Calculated properties

bare TiN(111), ending in Ti, surface Ti atom (bonded to 3 N; level with the surface's top heavy atom; one of 12 alike); PBEsol ΔSCF on r2SCAN+rVV10 geometries (remark: its lab check passed, but had no case like this; its calibration, in a metal, may not carry over); binding energy Eb of the titanium 2p3/2 level with respect to the Fermi energy after calibration to one experimental line 453.94 eV
monoclinic HfO2(010) between TiN(001) electrodes with 7.5 more O per nm², Ti atom (bonded to 4 N at 1.90 to 2.22 Å and 2 O at 2.02 to 2.31 Å; 2.6 Å from the defect's centre; in the electrode's outer plane) at an N vacancy (in the electrode's outer plane) in a stack; LAK ΔSCF on r2SCAN geometries (remark: atoms' shifts narrowly missed their lab check; one small model of the interface; includes a wider rearrangement of the stack; atoms move off their sites); binding energy of the titanium 2p3/2 core level from the Fermi energy, calibrated using one experimental line 455.93 eV; ΔEB(Ti 2p) relative to the electrode-interior average without the defect 0.91 eV
bare, unpassivated (001) surface of the C54 polymorph of TiSi2, surface Ti atom (bonded to 6 Si, and to N of the adsorbate; 0.1 Å below the adsorbate-free surface's top heavy atom) beside reacted NO (split into N (on Si and Ti) and O (on Si and Ti)), surface concentration Γ = 0.64 nm⁻²; r2SCAN ΔSCF on r2SCAN+rVV10 geometries (remark: its lab check passed, but had no case like this; the thin slab distorts; the surface is metastable, as it has a lower form; its calibration, in a metal, may not carry over; other products may be lower); binding energy Eb of the titanium 2p3/2 level with respect to the Fermi energy after calibration to one experimental line 453.91 eV